Simulation summary

Task: estimate the HSE06 hybrid DFT result for tetragonal lead tin oxide (Pb<sub>2</sub>SnO<sub>4</sub>) in I4/mmm.
Answer: ρ 9.363 g/cc, lattice parameter a 4.076 angstrom and mean distance d<sub>avg</sub> of the 9 nearest atoms from the Pb site 2.791 angstrom

Task: estimate the r2SCAN meta-GGA result for tetragonal Ta-Ag-In compound Ta<sub>5</sub>AgIn<sub>4</sub> in P4/mmm.
Answer: ρ 12.90 g/cc, mean nearest-neighbour distance 2.919 angstrom, lattice parameter a 2.919 angstrom, lattice parameter c 22.24 angstrom and mean distance d<sub>avg</sub> of the 12 nearest atoms from the Ta site 2.996 angstrom

Task: estimate the r2SCAN meta-GGA result for tetragonal yttrium aluminum sulfide (Y<sub>4</sub>AlS<sub>3</sub>) in I4/mmm.
Answer: ρ 4.372 g/cc, mean nearest-neighbour distance 2.815 angstrom, lattice parameter a 5.661 angstrom, lattice parameter c 11.35 angstrom and mean distance d<sub>avg</sub> of the 6 nearest atoms from the Al site 2.849 angstrom

Q: What does r2SCAN meta-GGA give for TaGe2 in Pnma?
A: The ρ is 10.72 g/cc, the mean nearest-neighbour distance is 2.629 angstrom, the lattice parameter a is 6.476 angstrom, the unit-cell parameter b is 3.490 angstrom, the lattice parameter c is 8.941 angstrom and the mean distance d<sub>avg</sub> of the 9 nearest atoms from the Ta site is 2.746 angstrom.
Experimentally, TaGe2 (CrSi2 type, P6222) has a density of 11.28 g/cm³ (pycnometric).

Task: estimate the DFT (PBEsol) result for tetragonal Hf-Cr-Ir compound HfCrIr<sub>6</sub> in P4/mmm.
Answer: ρ 20.09 g/cc, mean nearest-neighbour distance 2.662 angstrom, lattice parameter a 5.471 angstrom, lattice parameter c 3.822 angstrom and mean distance d<sub>avg</sub> of the 12 nearest atoms from the Hf site 2.765 angstrom

Q: What does DFT (PBEsol) give for monoclinic BaSeF<sub>6</sub> in C2?
A: The ρ is 4.625 g/cc, the mean nearest-neighbour distance is 2.030 angstrom, the lattice parameter a is 6.467 angstrom, the unit-cell parameter b is 7.421 angstrom, the lattice parameter c is 5.051 angstrom and the β (conventional cell) is 101.9 °.

Q: What does r²SCAN+rVV10 give for trigonal WPtS<sub>3</sub>Se in P3m1?
A: The ρ is 7.898 g/cc, the mean nearest-neighbour distance is 2.422 angstrom, the lattice parameter a is 3.435 angstrom, the lattice parameter c is 11.40 angstrom and the mean distance d<sub>avg</sub> of the 6 nearest atoms from the W site is 2.499 angstrom.

Q: What does r2SCAN meta-GGA give for orthorhombic bismuth tantalum oxide (BiTaO<sub>4</sub>) in Cmc2<sub>1</sub>?
A: The ρ is 9.027 g/cc, the mean nearest-neighbour distance is 2.018 angstrom, the lattice parameter a is 3.929 angstrom, the unit-cell parameter b is 15.16 angstrom, the lattice parameter c is 5.607 angstrom and the mean distance d<sub>avg</sub> of the 6 nearest atoms from the Ta site is 1.990 angstrom.
As measured, BiTaO4 (phase not stated) has a density of 9.149 g/cm³ (from XRD lattice parameters).